DFT results

Formula, Symmetry, System, Functional, Remark, Result
aqueous half-reaction [Co(NH3)4(H2O)2]³⁺ + e⁻ ⇌ [Co(NH3)4(H2O)2]²⁺, -, -, PBE0-D3(BJ)/SMD//B3LYP-D4 with 12 explicit outer waters, the method's mean absolute error on like measurements is 0.19 V, standard reduction potential vs SHE 0.97 V
β-Si₃N₄(0001) slab capped with 6.0 NH₂/nm² and 6.0 NH/nm², -, "etch step (*N)2SiF2 + COF2(g) → (*N)SiF3 + *N(COF) (COF2 breaking the Si-N back bond; once the site has reacted with 1 HF; the site also has a dative bond to *NH2), periodic slab with a lateral area of 1.50 nm²", RPBE//r2SCAN+rVV10, not checked against measurements, adsorption energy before reaction (negative if bound) -0.01 eV; reaction energy (from the separated reactants to the product) 1.29 eV
NaCl-type GaN with In substituting 8.33% of the cations, -, "stress-free, Ga₄₄In₄N₄₈ SQS supercell, one configuration", r2SCAN, the same calculation in r2SCAN+rVV10 missed its lab check, energy relative to the wurtzite phase 913.2 meV per formula unit
TiHBr₃(ads) → TiBr₃(ads) + H(ads) on Al-terminated Al₃Ti(110), -, -, RPBE//rev-vdW-DF2, -, activation barrier from the adsorbed reactant 0.69 eV
"OH adsorbed on Si(111), with one Cl on each top Si atom", -, "coverage 0.87 per nm², intact", r2SCAN+rVV10, not checked against measurements, adsorption energy (negative if bound) -1.93 eV
O at the Σ3 symmetric tilt boundary with (111) boundary plane and [11̄0] tilt axis in fcc Rh, -, 1 solute atom per 0.75 nm², r2SCAN, only its sign was checked against measurements; the host has moments that may be an artifact, Rice-Wang change in the work of separation per solute atom (negative if embrittling) (solute at its most stable site on either fracture surface) -3.19 eV; change in the work of separation per area (solute at its most stable site on either fracture surface) -0.68 J/m²
the reaction Ni(CH2CHCH)(Cp)* → Ni(Cp)* + CH2CHCH* on Ni(111), -, -, RPBE//rev-vdW-DF2, this method puts whole depositions too far uphill, reaction energy (each species adsorbed separately) -0.09 eV
"gaseous (1,5-cyclooctadiene)(ethylcyclopentadienyl)iridium (Ir(EtCp)(cod))", -, "C atom (bonded to 3 H and C), gas phase, single molecule", r2SCAN on r2SCAN+rVV10 geometries, -, "Bader charge of C (ground state) 0.01 e; Bader charge of C (with the core hole, counting its charge) -1.12 e"
amorphous SiO₂ surface with OH at an areal density of 4.1 nm⁻², -, "B atom (bonded to 3 F, and to O of the surface) of intact adsorbed BF3, at a coverage of 0.69/nm²", PBEsol ΔSCF on r2SCAN+rVV10 geometries, "its lab check passed, but had no case like this; one small patch, and a learned potential made the glass; the surface is metastable, as it has a lower form; at best metastable, as a reacted form is lower", "core-level B 1s binding energy (from the vacuum level of the adsorbate-free surface, calibrated to one measured line) 200.56 eV"
gas-phase reaction GaMe2(NHtBu) → GaMe2(NH2) + Me2C=CH2, -, -, ωB97M(2)//PBE0-D3(BJ), not checked against measurements, activation enthalpy at 298 K (one step) 297.1 kJ/mol
gaseous Nb(OMe)2⁻, -, "triplet, anion of: dimethoxoniobium", PBE0-D3(BJ)//ωB97X-D3(BJ), "the singlet is spin-contaminated, so the true gap is probably about twice this", electronic energy of the singlet relative to the triplet 0.27 eV
amorphous 5:1:6 indium-gallium-zinc oxide, -, "Zn atom (bonded to 4 O; 3.36 Å from the defect) at an O vacancy (charge +2; the missing O was bonded to 2 In and 2 Zn; nearest metals Zn at 2.0 Å, Zn at 2.4 Å, In at 2.4 Å, In at 2.7 Å and Zn at 3.0 Å)", HSE06 on r2SCAN geometries, such values missed their lab check; a learned potential made the glass, quadrupole coupling C_Q of ⁶⁷Zn 22.3 MHz
the reaction Hacac* → acac* + H* on Al/Rh-terminated RhAl(110), -, "Hacac: acetylacetone (enol), acac: acetylacetonate", optB88-vdW//rev-vdW-DF2, not checked against measurements, reaction energy (each species adsorbed separately) -0.59 eV
isolated Na⁰–Mg⁰ atom pair, -, energetically lowest electronic state obtained, scalar-relativistic r2SCAN, -, energy of the next electron configuration found above the lowest (1.6 Å apart) 0.10 eV; energy of the next electron configuration found above the lowest (1.8 Å apart) 0.03 eV; energy of the next electron configuration found above the lowest (2 Å apart) 0.18 eV; energy of the next electron configuration found above the lowest (2.2 Å apart) 0.36 eV; energy of the next electron configuration found above the lowest (2.4 Å apart) 0.52 eV; energy of the next electron configuration found above the lowest (2.6 Å apart) 0.68 eV
elementary step W(CO)₃* + * → W(CO)₂* + CO* on tetragonal WSi₂(112) with Si termination, -, -, r2SCAN+rVV10//rev-vdW-DF2, the same calculation in rev-vdW-DF2 missed its lab check, activation barrier from the adsorbed reactant 0.83 eV
amorphous 10:1:1 indium-gallium-zinc oxide, -, "In atom (bonded to 5 O; 2.57 Å from the defect) at interstitial H (charge -1; as a hydroxyl; nearest metals Zn at 2.3 Å, Ga at 2.4 Å, In at 2.6 Å, In at 2.6 Å and In at 2.9 Å)", HSE06 on r2SCAN geometries, "such values missed their lab check, which had only other elements; a learned potential made the glass; it may ionize in a larger cell; metals trap two of the electrons, and in HSE06 such forms are almost never as stable as charge +1; includes a lasting rearrangement of the glass", quadrupole coupling C_Q of ¹¹⁵In 292 MHz
the reaction Al(Me-amd)I2* → Al(Me-amd)I* + I* on Al/Co-terminated CoAl(110), -, "Me-amd: N,N'-dimethylacetamidinate", RPBE//rev-vdW-DF2, an adsorbate has partly split, activation barrier from the adsorbed reactant 0.13 eV
HCN adsorbed on Si-terminated TiSi(210) (axes b < c < a), -, -, RPBE//rev-vdW-DF2, the same calculation in rev-vdW-DF2 missed its lab check on binding energies, harmonic free energy of adsorption at 10 Pa (200 °C) 0.32 eV; harmonic free energy of adsorption at 10 Pa (300 °C) 0.58 eV; harmonic free energy of adsorption at 10 Pa (400 °C) 0.83 eV
"antipolar orthorhombic (Pbca) ZrO₂ doped with 6.25 cat.% Nd, charge-compensated by oxygen vacancies on 1.56% of the O sites", -, "stress-free, Zr₃₀Nd₂O₆₃ SQS supercell, one configuration", PBEsol, not checked against measurements, energy relative to the polar Pca21 phase -5.1 meV per formula unit
isolated Be⁰–Si⁰ atom pair, -, energetically lowest electronic state obtained, scalar-relativistic r2SCAN, -, highest occupied orbital energy (0.6 Å apart) -6.61 eV; highest occupied orbital energy (0.7 Å apart) -6.65 eV; highest occupied orbital energy (0.8 Å apart) -6.56 eV; highest occupied orbital energy (0.9 Å apart) -6.35 eV; highest occupied orbital energy (1 Å apart) -6.06 eV; highest occupied orbital energy (1.1 Å apart) -5.75 eV
an interstitial H2 molecule in amorphous InGaZnO4 of low density (5.53 g/cm³), -, mean over sites beside voids, HSE06, a learned potential made the glass; not checked against measurements, "lowest single-hop barrier (charge 0, H2 moves to another place) 0.60 eV; lowest single-hop barrier (charge 0, from H2 to one H on metal and a hydroxyl) 0.71 eV"
gas-phase dissociative electron attachment e⁻ + InCl2(OEt) → InCl2⁻ + OEt, -, -, B2GP-PLYP-D3(BJ)//ωB97X-D3(BJ), not checked against measurements; a structure keeps a stray imaginary mode, thermochemical threshold energy at 0 K -0.42 eV
Au interstitial in a-Ru₅₀Ta₅₀, -, "inserted into the largest voids, then relaxed, average over sites", RPBE on r2SCAN geometries, the same calculation in r2SCAN missed its lab check; a learned potential made the glass; single hops understate the barrier to diffusion, barrier of the easiest single hop 1.34 eV
one Mn atom on free-standing monolayer 1T-TiS2 with one S vacancy in the upper face, -, -, r2SCAN+rVV10, this method missed its lab check; a site away from the opening is lower, "binding energy (at its deepest site, against the free atom, positive if bound) 3.36 eV; energy relative to bulk Mn (at its deepest site) 0.09 eV; energy relative to an adatom on the pristine sheet (at its deepest site) 0.19 eV"
Ir, Fm3̄m, "(4 6 5) surface, vicinal to (111), no surface reconstruction", LDA on rescaled PBEsol geometries, not checked against measurements, surface energy 3.13 J/m2
Si-terminated Mo₅Si₃(110) with an adlayer of NH₃, -, simulation cell of 1.01 nm² in the surface plane, rev-vdW-DF2, not checked against measurements, mean adsorption energy per adsorbate (negative if bound) (1.0 per nm²) -0.92 eV; mean adsorption energy per adsorbate (negative if bound) (2.0 per nm²) -0.87 eV; mean adsorption energy per adsorbate (negative if bound) (3.0 per nm²) -0.82 eV; mean adsorption energy per adsorbate (negative if bound) (4.0 per nm²) -0.63 eV; mean adsorption energy per adsorbate (negative if bound) (5.0 per nm²) -0.48 eV
gas-phase electron-impact dissociative ionization SeCl₄ + e⁻ → Cl⁺ + SeCl₃ + 2e⁻, -, -, CCSD(T)//ωB97X-D3(BJ), not checked against measurements, thermochemical threshold energy at 0 K 14.77 eV
Si(CH3)(OCH(CH2N(CH3)2)(CH3)) adsorbed on Cu(111), -, -, RPBE//rev-vdW-DF2, the same calculation in rev-vdW-DF2 missed its lab check, "formation energy (against CH4(g), SiH4(g), H2O(g), NH3(g) and H2(g)) 6.16 eV"
OH⁻ + SnH(OH)₂ fragmentation channel in DEA to gaseous SnH(OH)₃, -, -, r2SCAN-D4//ωB97X-D3(BJ), not checked against measurements, thermochemical threshold energy at 0 K 2.10 eV
monoclinic HfO₂, -, Au at the Hf position (Au_Hf), DD-RSH-CAM, -, emission width at 300 K (hole capture at charge -2) 0.76 eV
the (411) twin boundary in rutile SnO2, -, -, r2SCAN, a lower structure may exist, "radius of the largest interstitial hole, to the nearest nucleus 2.36 Å"
t-Hf₀.₅Zr₀.₅O₂:Bi (P42/nmc) with 18.8% Bi on the cation sublattice and 4.69% charge-compensating V_O on the O sublattice, -, "stress-free, Hf₁₃Zr₁₃Bi₆O₆₁ SQS supercell, one configuration", r2SCAN+rVV10, "the tetragonal cell is distorted, and is tetragonal only on average", density 8.570 g/cm³; effective polar phonon frequency 227 cm-1